Q: What does HISS give for Mo substituting for Ta in ZrTaIr2Si2 in P21/m (1 in 4)?
A: The DOS near EF (about ±0.4 eV) is 0.329 states/eV per atom.

Q: What does PBEsol give for Ca3LaAl8 in R3m, #160?
A: The DOS near EF (about ±0.4 eV) is 0.529 states/eV per atom.

Q: What does HSE06 give for substitutional W on the Ti site (site 3 of 3) in Ti5CrN6 in C2/m, #12 (on 1 of 15 sublattice sites) (remark: not the ground state)?
A: The DOS near EF (about ±0.4 eV) is 0.269 states/eV per atom, the spin polarisation near the Fermi level is -15.56 %, the total spin moment ms of the cell is 7.4 μ_B and the maximum site-projected spin moment is 2.421 μ_B.

Q: What does r2SCAN give for substitutional P on the Zn site in tetragonal spinel ZnV2O4 (on 1 of 4 sublattice sites) (remark: not the ground state; doubtful)?
A: The DOS near EF (about ±0.4 eV) is 0.303 states/eV per atom, the spin polarisation near the Fermi level is 43.21 %, the total spin moment ms of the cell is 8.986 μ_B and the maximum site-projected spin moment is 1.986 μ_B.

Q: What does r2SCAN give for substitutional Sn on the In site (site 1 of 2) in FeRh4ZnIn2 in P4/mmm, #123 (Sn doping level: 12.5%)?
A: The DOS near EF (about ±0.4 eV) is 0.345 states/eV per atom, the spin polarisation near the Fermi level is -32.03 %, the total spin moment ms of the cell is 18.2 μ_B and the maximum site-projected spin moment is 3.507 μ_B.

Task: estimate the PBEsol result for substitutional Sn on the Cu site in Pt7Cu in Fm-3m, #225 (Sn doping level: 12.5%).
Answer: DOS near EF (about ±0.4 eV) 1.111 states/eV per atom

Q: What does vdW-DF2 give for BaPd5Au7 in C2?
A: The DOS near EF (about ±0.4 eV) is 0.487 states/eV per atom.

Task: estimate the HSE06 result for Sn substituting for Ge in LaPd2GeSb in Cmme (1 in 6).
Answer: DOS near EF (about ±0.4 eV) 0.339 states/eV per atom

Q: What does r²SCAN+SOC give for a neutral Mg vacancy in MgLaAu4Zn2 in R-3m, #166 (32-atom host supercell)?
A: The DOS near EF (about ±0.4 eV) is 0.408 states/eV per atom.

Q: What does N12 give for Ti2Ir2Co2ZnGa in P-4m2, #115?
A: The DOS near EF (about ±0.4 eV) is 0.485 states/eV per atom, the spin polarisation near the Fermi level is 37.65 % and the maximum site-projected spin moment is 0.546 μ_B.

Task: estimate the r²SCAN+rVV10 result for a neutral Ni-on-Pd antisite in ScPdNi4 in F-43m (24-atom cell).
Answer: DOS near EF (about ±0.4 eV) 1.242 states/eV per atom

Task: estimate the mTASK result for substitutional Ga on the Si site in Ti2CSi in P63/mmc, #194 (on 1 of 8 sublattice sites).
Answer: DOS near EF (about ±0.4 eV) 0.325 states/eV per atom

Task: estimate the optB88-vdW result for Zn substituting for Ag (next to 9 Ag and 1 Sc) in ScAg5 in P4/mmm (1 in 20).
Answer: DOS near EF (about ±0.4 eV) 0.458 states/eV per atom

Task: estimate the r²SCAN+D4 result for a neutral Zn vacancy (next to 1 Al and 1 Zn) in Sr3Zn3Al in P-1, #2 (28-atom host supercell).
Answer: DOS near EF (about ±0.4 eV) 0.675 states/eV per atom

Task: estimate the r2SCAN result for ordered Zr0.5Ti0.5Fe2Zn20 in F-43m, #216.
Answer: DOS near EF (about ±0.4 eV) 0.303 states/eV per atom, GH 66.49 GPa, VRH-averaged elastic modulus E 167.2 GPa, E_mix (ref. ZrFe2Zn20 and TiFe2Zn20, both Fd-3m) -0.086 meV per atom, VRH Poisson's ratio 0.257 and longitudinal wave speed cL in a polycrystal 5.135 km s⁻¹

Q: What does r2SCAN give for spinel Co2GeO4?
A: The DOS near EF (about ±0.4 eV) is 0.524 states/eV per atom, the spin polarisation near the Fermi level is -100 % and the maximum site-projected spin moment is 2.666 μ_B.
In the lab, Co2GeO4 (Fd-3m) shows an ordered moment of 3.2 μB (cubic, for Co, 4.2 K).